DFT results

*IrHCl2 + *H → *IrCl2 + *H2 on Ir(111) by harmonic transition-state theory on RPBE//rev-vdW-DF2 (remark: only an estimate, as no saddle converged) => lg(kf/s⁻¹) at 200 °C, site-normalised, unit coverages 2.5, lg(kf/s⁻¹) at 300 °C, site-normalised, unit coverages 4.9, lg(kf/s⁻¹) at 400 °C, site-normalised, unit coverages 6.5
H2_ad → 2 H_ad on Rh(111) with a preadsorbed Cl layer of 7.0 atoms nm⁻², slab cell with a surface area of 1.01 nm² by harmonic transition-state theory on RPBE//rev-vdW-DF2 => log10 of the rate constant of the forward reaction in s⁻¹ at 200 °C 6.4, log10 of the rate constant of the forward reaction in s⁻¹ at 300 °C 7.0, log10 of the rate constant of the forward reaction in s⁻¹ at 400 °C 7.5, base-10 logarithm of the per-site reverse rate constant in s⁻¹ at 300 °C and unit coverages 8.7, log10 of the reactive sticking coefficient at 300 °C, neglecting site blocking by the layer -5.4
cyclo[C(CHCH3)CCHCHCH]* → cyclo[C(CCH3)CCHCHCH]* + H* on Ni/Si-terminated NiSi(111) by harmonic transition-state theory on rev-vdW-DF2 (remark: this method missed its lab check on barriers) => log10 of the rate constant of the forward reaction in s⁻¹ at 200 °C 3.2, log10 of the rate constant of the forward reaction in s⁻¹ at 300 °C 5.2, log10 of the rate constant of the forward reaction in s⁻¹ at 400 °C 6.5, base-10 logarithm of the per-site reverse rate constant in s⁻¹ at 300 °C and unit coverages 5.3
O-transfer step from adsorbed MoOBr4 to the Mo(321) surface, MoOBr4* → MoBr4* + O* by harmonic transition-state theory on optB88-vdW//rev-vdW-DF2 (remark: the same calculation in rev-vdW-DF2 missed its lab check on barriers; only an estimate, as no saddle converged; further bonds break past the saddle) => log10 of the rate constant of the forward reaction in s⁻¹ at 200 °C 10.1, log10 of the rate constant of the forward reaction in s⁻¹ at 300 °C 10.5, log10 of the rate constant of the forward reaction in s⁻¹ at 400 °C 10.8, base-10 logarithm of the per-site reverse rate constant in s⁻¹ at 300 °C and unit coverages -3.7, log10 of the reactive sticking coefficient at 300 °C 0.0
elementary step AlH(CH3)I* + * → AlHI* + CH3* on Al-terminated Al3Ta(110) by harmonic transition-state theory on r²SCAN+rVV10//rev-vdW-DF2 (remark: the same calculation in rev-vdW-DF2 missed its lab check on barriers; the saddle has no imaginary mode on a rigid slab) => log10 of the rate constant of the forward reaction in s⁻¹ at 200 °C 3.3, log10 of the rate constant of the forward reaction in s⁻¹ at 300 °C 4.8, log10 of the rate constant of the forward reaction in s⁻¹ at 400 °C 5.9, base-10 logarithm of the per-site reverse rate constant in s⁻¹ at 300 °C and unit coverages 11.0, log10 of the reactive sticking coefficient at 300 °C 0.0
reaction Ru(CH3)Cp(CO)2* + H* → Ru(CH3)(CO)2* + CpH* on Ru(0001) by harmonic transition-state theory on optB88-vdW//rev-vdW-DF2 (remark: the same calculation in rev-vdW-DF2 missed its lab check on barriers; only an estimate, as no saddle converged) => lg(kf/s⁻¹) at 200 °C, site-normalised, unit coverages 3.7, lg(kf/s⁻¹) at 300 °C, site-normalised, unit coverages 5.5, lg(kf/s⁻¹) at 400 °C, site-normalised, unit coverages 6.8, base-10 logarithm of the per-site reverse rate constant in s⁻¹ at 300 °C and unit coverages 2.7
*TaNBr2 + *H → *TaNBr + *HBr step over N-terminated ε-phase TaN(10-11) by harmonic transition-state theory on RPBE//rev-vdW-DF2 (remark: only an estimate, as no saddle converged) => lg(kf/s⁻¹) at 200 °C, site-normalised, unit coverages -12.8, lg(kf/s⁻¹) at 300 °C, site-normalised, unit coverages -8.1, lg(kf/s⁻¹) at 400 °C, site-normalised, unit coverages -4.7
*CH3C(CH2)NC(CH3)NC(CH2)CH2 + *O → *CH3C(CH)NC(CH3)NC(CH2)CH2 + *OH on Cu(111) by harmonic transition-state theory on RPBE//rev-vdW-DF2 => lg(kf/s⁻¹) at 200 °C, site-normalised, unit coverages 6.3, lg(kf/s⁻¹) at 300 °C, site-normalised, unit coverages 7.4, lg(kf/s⁻¹) at 400 °C, site-normalised, unit coverages 8.2, base-10 logarithm of the per-site reverse rate constant in s⁻¹ at 300 °C and unit coverages 5.8
splitting of adsorbed CH3CCH into adsorbed CH3CC and one hydrogen adatom on the silicon-terminated (10-11) plane of hexagonal MoSi2 by harmonic transition-state theory on RPBE//rev-vdW-DF2 (remark: a much lower path may exist) => log10 of the rate constant of the forward reaction in s⁻¹ at 200 °C -2.5, log10 of the rate constant of the forward reaction in s⁻¹ at 300 °C 0.3, log10 of the rate constant of the forward reaction in s⁻¹ at 400 °C 2.2, base-10 logarithm of the per-site reverse rate constant in s⁻¹ at 300 °C and unit coverages 3.1, log10 of the reactive sticking coefficient at 300 °C -3.5
CH3CH2CH3(a) → CH3CH2CH2(a) + H(a) on the (110) face of CsCl-prototype RuSi terminated by both Ru and Si by harmonic transition-state theory on r²SCAN+rVV10//rev-vdW-DF2 (remark: the same calculation in rev-vdW-DF2 missed its lab check on barriers) => log10 of the rate constant of the forward reaction in s⁻¹ at 200 °C 1.4, log10 of the rate constant of the forward reaction in s⁻¹ at 300 °C 3.2, log10 of the rate constant of the forward reaction in s⁻¹ at 400 °C 4.5, base-10 logarithm of the per-site reverse rate constant in s⁻¹ at 300 °C and unit coverages 8.2, log10 of the reactive sticking coefficient at 300 °C -8.4
reaction H2* → 2 H* on Mo/N-terminated β-Mo2N(001) by harmonic transition-state theory on RPBE//rev-vdW-DF2 => log10 of the rate constant of the forward reaction in s⁻¹ at 200 °C 12.4, log10 of the rate constant of the forward reaction in s⁻¹ at 300 °C 12.6, log10 of the rate constant of the forward reaction in s⁻¹ at 400 °C 12.7, base-10 logarithm of the per-site reverse rate constant in s⁻¹ at 300 °C and unit coverages 8.9, log10 of the reactive sticking coefficient at 300 °C -0.4
the reaction ScCl3* + AlH2* → AlH2Cl* + ScCl2* on Al/Sc-terminated Al3Sc(111) by harmonic transition-state theory on r²SCAN+rVV10//rev-vdW-DF2 (remark: the same calculation in rev-vdW-DF2 missed its lab check on barriers; the saddle is only one stage's, and another may be higher; DFT didn't follow the whole path) => lg(kf/s⁻¹) at 200 °C, site-normalised, unit coverages 3.0, lg(kf/s⁻¹) at 300 °C, site-normalised, unit coverages 4.8, lg(kf/s⁻¹) at 400 °C, site-normalised, unit coverages 6.1, base-10 logarithm of the per-site reverse rate constant in s⁻¹ at 300 °C and unit coverages 13.1